DFT results

Crystal  Symmetry  Case  Method  Density of states within about 0.4 eV of the Fermi level [states/eV per atom]
CuIr3  C2/m, #12  neutral vacancy on the Ir sublattice (V_Ir) (next to 4 Cu and 8 Ir), 36-atom supercell  LDA  0.997